First-principles data

Task: estimate the r2SCAN+rVV10 result for TiO2:Sb (rutile, 4 Sb_Ti and 1 V_Ti in 12 formula units) (lowest arrangement found, stress-free, space group Pmm2, the ideal rutile cell's axes a ≤ b) (remark: not checked against measurements; the rutile cell can't hold a distortion that may lower it; undoped rutile TiO2 comes out much too soft; includes local shifts around the defects).
Answer: average a-axis polar displacement of titanium atoms 0.000 angstrom, average b-axis polar displacement of titanium atoms 0.000 angstrom and mean Ti polar displacement along the c axis 0.040 angstrom

Task: estimate the r2SCAN+rVV10 result for K/Nb co-doped perovskite BaTiO3 (1 K_Ba + 1 Nb_Ti per 8 f.u.) (one quasi-random cell, stress-free, space group Cm, pseudocubic axes a ≤ b ≤ c) (remark: not checked against measurements; includes local shifts around the defects).
Answer: average a-axis polar displacement of titanium atoms 0.106 angstrom, average b-axis polar displacement of titanium atoms 0.106 angstrom and mean Ti polar displacement along the c axis 0.108 angstrom

Q: What does PBEsol give for anatase TiO2:Dy,F (1 Dy replacing Ti, 1 F replacing O, 16-formula-unit cell) (lowest arrangement found, stress-free, space group Pm, the ideal anatase cell's axes a ≤ b) (remark: not checked against measurements; functionals give different space groups; includes local shifts around the defects)?
A: The average a-axis polar displacement of titanium atoms is 0.000 angstrom, the average b-axis polar displacement of titanium atoms is 0.008 angstrom and the mean Ti polar displacement along the c axis is 0.021 angstrom.